r2SCAN ΔSCF on r2SCAN+rVV10 geometries predicts that a surface O atom (bonded to H, and to Ta of the adsorbate; donating an H bond to O; 1.1 Å above the adsorbate-free surface's top heavy atom) beside reacted TaBr5 (turned into Br5HOTa (with OH from the slab, with no bond to the surface)) on hydroxylated (0001) surface of α-Al$_2$O$_3$ with a bridging OH density of 15.3 nm⁻² (surface coverage 0.73 nm⁻²) (remark: its lab check passed, but had no case like this; other products may be lower) has a core-level O 1s binding energy (from the vacuum level of the adsorbate-free surface, calibrated to one measured line) of 535.35 eV, a core-level O 1s binding-energy shift (relative to the substrate's own line) of 1.11 eV, an initial-state part of the O 1s shift (relative to the substrate's own line) of 1.67 eV and a final-state (screening) part of the O 1s shift (relative to the substrate's own line) of -0.56 eV. HSE06 on r2SCAN geometries predicts that a Ga atom (bonded to 4 O; 3.27 Å from the defect) at interstitial H (charge -1; as H on metal; nearest metals In at 1.8 Å, In at 1.9 Å, Zn at 3.0 Å, In at 3.2 Å and Ga at 3.2 Å) in amorphous In-Ga-Zn-O (In:Ga:Zn = 3:2:1) (remark: such values missed their lab check; a learned potential made the glass; usually not the lowest form at this charge; includes a lasting rearrangement of the glass) has a quadrupole coupling C_Q of ⁷¹Ga of 22.0 MHz. HSE06 hybrid DFT gives Sn on Si's site next to interstitial Cu in alpha-quartz SiO2 (P3221) (charge 0, spin 1/2, about C1 symmetry, nucleus: O with 2 Si at 1.61 to 1.62 Å, 3.2 Å from the atom with the most spin) (remark: this charge is never the stable one) an isotropic ¹⁷O hyperfine coupling a of -33.6 MHz, an axial ¹⁷O hyperfine coupling b (A∥ = a + 2b) of -3.59 MHz, a quadrupole coupling eQVzz/h of ¹⁷O of -5.61 MHz, a field-gradient asymmetry η of 0.21, a net spin on the atom (in its Voronoi cell) of 0.056 electrons and a net s spin on the atom (in its PAW sphere) of 0.004 electrons. DFT (PBEsol) gives Rh on C's site in 4H-SiC (P63mc) (4H polytype, quasi-cubic (k) C site, charge -1, Rh relaxed off the site) (remark: from a small supercell, whose images affect the defect strongly) a distance from Rh to Si (the 3 nearest Si among the neighbors of Rh and of its starting site) of 2.22 Å, a stretching force constant between Rh and Si (the 3 nearest Si among the neighbors of Rh and of its starting site) of 12.4 eV/Å², a distance from Rh to Si (the 4th nearest Si among the neighbors of Rh and of its starting site) of 2.24 Å and a stretching force constant between Rh and Si (the 4th nearest Si among the neighbors of Rh and of its starting site) of 12.6 eV/Å². r2SCAN+rVV10 on r2SCAN geometries gives interstitially incorporated Mo in amorphous CaMgSi$_2$O$_6$ (0 charge state, average over supercells) (remark: not checked against measurements; a learned potential made the glass) a barrier to migrate 10 Å from its lowest site of 3.73 eV. rev-vdW-DF2 gives the reaction MoCp2Cl2* → MoCp2Cl* + Cl* on Mo(110) precovered with 9.1 NH per nm² (simulation cell of 1.75 nm² in the surface plane) (remark: this method missed its lab check on clean surfaces' barriers; the layer rearranges into a higher form than its reference, and a lower one may exist; an adsorbed state may be short-lived; the layer has a lower arrangement that the search missed) an activation barrier from the adsorbed reactant of 0.07 eV. r2SCAN meta-GGA predicts that an O atom (bonded to 2 In and 1 Ga at 1.92 to 2.05 Å) in non-crystalline In-Ga oxide of metal composition In:Ga = 1:5 (non-defective cell, melt-quench realization 7) (remark: such values missed their lab check; a learned potential made the glass) has a quadrupole coupling C_Q of ¹⁷O of 5.91 MHz and a field-gradient asymmetry η of 0.51. r2SCAN+rVV10 on rescaled r2SCAN geometries gives the bound P–vacancy pair, with the vacancy on the Os site, in OsAl (Pm$\bar{3}$m, cubic) (P coordinated by 7 Os and 4 Al, one Al displaced from its site onto the Os sublattice, vacancy formation energy included, P from PH$_3$ with H$_2$ as by-product, removed Os referenced to elemental Os) (remark: not checked against measurements) a solution energy (without zero-point energy) of 0.19 eV and a solution energy (with zero-point energy from r2SCAN) of 0.00 eV. optB88-vdW//rev-vdW-DF2 gives Rh(CH$_2$CHCH$_2$)(CO)$_2$_ads on rhodium (100) (remark: the same calculation in rev-vdW-DF2 missed its lab check on binding energies) a harmonic free energy of adsorption at 10 Pa (200 °C) of -2.17 eV, a harmonic free energy of adsorption at 10 Pa (300 °C) of -1.87 eV and a harmonic free energy of adsorption at 10 Pa (400 °C) of -1.57 eV. RPBE//rev-vdW-DF2 predicts that the reaction Co(acac)* → Co(CH3C(O)CC(CH3)O)* + H* on Co/Si-terminated CoSi2(110) (acac: acetylacetonate) (remark: this method puts whole depositions too far uphill) has a reaction energy (each species adsorbed separately) of -0.14 eV. r2SCAN ΔSCF on r2SCAN+rVV10 geometries gives a W atom (in C6O5W; bonded to 6 C, and to Al of the surface) of reacted W(CO)6 (split into C6O5W (on Al and N) and O (on Al)) on pristine AlN(10$\bar{1}$0) (surface coverage 1.08 nm⁻²) (remark: its lab check passed, but had no case like this; its calibration, in a metal, may not carry over; other products may be lower; less sure for a transition metal in a compound) a core-level W 4f7/2 binding energy (from the vacuum level of the adsorbate-free surface, calibrated to one measured line) of 36.67 eV. r2SCAN ΔSCF on r2SCAN+rVV10 geometries predicts that a surface F atom (bonded to Mo of the adsorbate; 2.6 Å above the adsorbate-free surface's top heavy atom) beside reacted MoO2Cl2 (turned into Cl2FMoO2 (with F from the slab, on F and Ga)) on GaN(10-10), with one F on each top Ga and one H on each top N (coverage 1.01 per nm²) (remark: its lab check passed, but had no case like this; other products may be lower) has a core-level F 1s binding energy (from the vacuum level of the adsorbate-free surface, calibrated to one measured line) of 690.36 eV. r2SCAN+rVV10 predicts that a surface O atom (bonded to H and Hf, and to Fe of the adsorbate; accepting an H bond from O; 0.1 Å above the adsorbate-free surface's top heavy atom) beside the adsorbed product of the step Fe(CO)5 → Fe(CO)4* + CO on hydroxylated m-HfO$_2$($\bar{1}$11) with terminal and bridging OH coverages of 2.3 and 2.3 nm⁻² (surface coverage 0.76 nm⁻²) (remark: the product may have lower forms) has a bond length O-H of 0.97 Å, a bond length O-Hf of 2.21 Å, a bond length O-Fe (to the adsorbate) of 2.06 Å and a hydrogen-bond length from H to its acceptor (accepted from O) of 1.81 Å. rev-vdW-DF2 gives a pair of substitutional C atoms on adjacent top and bottom S sites in freestanding monolayer 2H-MoS$_2$ (remark: such values missed their lab check) a transition level above valence band (-1/-2) of 1.94 eV, a transition level below conduction band (-1/-2) of -0.21 eV and a transition level relative to the vacuum level (-1/-2) of -4.22 eV. transition-state theory with Eckart tunneling on PBE0-D3(BJ)//ωB97X-D3(BJ) predicts that the gas-phase protolysis Pt(MeCp)(CH3)I2 + HI → Pt(MeCp)I3 + CH4 (remark: the same calculation in ωB97M-V missed its lab check on rates) has a log10 of the rate constant in cm³ molecule⁻¹ s⁻¹ (100 °C, high-pressure limit) of -30.6, a log10 of the rate constant in cm³ molecule⁻¹ s⁻¹ (200 °C, high-pressure limit) of -27.1, a log10 of the rate constant in cm³ molecule⁻¹ s⁻¹ (300 °C, high-pressure limit) of -24.8 and a log10 of the rate constant in cm³ molecule⁻¹ s⁻¹ (400 °C, high-pressure limit) of -23.1. r2SCAN+rVV10//rev-vdW-DF2 gives the reaction Ni(Me-amd)2* → Ni(CH3NC(CH3)NCH2)(Me-amd)* + H* on Al/Ni-terminated NiAl(110) precovered with 12.2 Al per nm² (1.64 nm² cell, Me-amd: N,N'-dimethylacetamidinate) (remark: the same calculation in rev-vdW-DF2 missed its lab check on clean surfaces' barriers; the surface itself rearranges; an adsorbed state may be short-lived) an activation barrier from the adsorbed reactant of 1.80 eV. HSE06-D3(BJ)//r2SCAN+rVV10 gives the etch step (*N)SiF3 + SF4(g) → *N(SF3) + SiF4(g) (SF4 breaking the last Si-N back bond; once the site has reacted with 2 HF; the site also has a dative bond) on β-Si$_3$N$_4$(0001) with a mixed termination of 6.0 NH$_2$ nm⁻² and 6.0 NH nm⁻² (periodic slab with a lateral area of 1.50 nm²) (remark: r2SCAN+rVV10 missed its lab check on barriers; a higher saddle may lie on the way; other bonds change too; the reference surface relaxed to a lower form; the saddle covers only a later part of the step) an activation barrier (from the adsorbed state) of 1.89 eV and a transition-state energy (relative to the separated reactants) of 1.42 eV. r2SCAN ΔSCF on HSE06 geometries gives an O atom (bonded to 3 Zr at 1.97 to 2.17 Å; 3.3 Å from the defect's centre; 1.5 Å into the amorphous ZrO2 from the interface) at an O vacancy (charge 0; 2.8 Å into the amorphous ZrO2 from the interface) in a stack of amorphous ZrO$_2$/amorphous SiO$_2$ heterostructure (remark: atoms' shifts narrowly missed their lab check; one small model of the interface; includes a wider rearrangement of the stack; atoms move off their sites) a core-level O 1s binding-energy shift (relative to the same atom without the defect) of 0.46 eV. r2SCAN molecular dynamics gives the recoil ejection of O from the surface of clean Al(110) surface after addition of 1.1 O/nm² (outermost surface O, 3-fold coordinated to Al, one run after a 9.075 eV kick straight out along the normal, lateral cell area 0.90 nm², 0 K) a kinetic energy of the O along the normal (at 5.24 fs) of 8.14 eV, a kinetic energy of the O along the normal (at 10.98 fs) of 6.07 eV, a kinetic energy of the O along the normal (at 16.57 fs) of 4.19 eV, a kinetic energy of the O along the normal (at 24.68 fs) of 2.70 eV, a kinetic energy of the O along the normal (at 34.31 fs) of 1.78 eV and a kinetic energy of the O along the normal (at 47.81 fs) of 1.04 eV. r2SCAN+rVV10//rev-vdW-DF2 predicts that the reaction CH2CH2N(CH2)CH2* → CH2CH2NCH2* + CH2* on Al-terminated Ni2Al3(10-11) (remark: not checked against measurements) has a reaction energy (each species adsorbed separately) of -0.57 eV. ωB97M-V//ωB97X-D3(BJ) predicts that the gas-phase oxidative addition Rh(hfac)(CO)2 + SiH2Cl2 → Rh(SiH2Cl)(hfac)Cl(CO)2 (hfac: hexafluoroacetylacetonate) (remark: this method missed its lab check on activation energies) has an activation enthalpy at 298 K (from separated reactants, singlet path) of 89.7 kJ/mol. rev-vdW-DF2 gives cleavage of SiH$_4$* into SiH$_3$* + H* on a Mo$_3$Si(110) slab terminated by Si and pre-covered by 3.7 PF$_3$ per nm² (simulation cell of 1.35 nm² in the surface plane) (remark: not checked against measurements; the layer rearranges into a higher form than its reference, and a lower one may exist) a reaction energy (each species adsorbed separately) of 0.16 eV. r2SCAN meta-GGA predicts that near-interfacial V_O defect containing 2 added H atoms, a-Al$_2$O$_3$ on a-SiO$_2$ (d$_{int}$ = 5.2 Å (in a-Al$_2$O$_3$, from interface #1)) (remark: one site in one model; a nearby site is lower; a lower state of another sort isn't counted; includes a wider rearrangement of the stack; a lower structure may be missing; not checked against measurements) has a binding energy (positive if bound) relative to 2 free H atoms (charge +2 before and after) of 5.90 eV and a binding energy (positive if bound) relative to 2 free H atoms (Fermi level at mid-gap of amorphous Al2O3) of 5.90 eV. RPBE//r2SCAN+rVV10 gives the etch reaction InF3(s) + 3 CH3SH(g) → In(SCH3)3(g) + 3 HF(g) of bulk InF3 (R-3c) (remark: only r2SCAN+rVV10 has a lab check's verdict) an overall reaction energy per atom removed of 1.17 eV.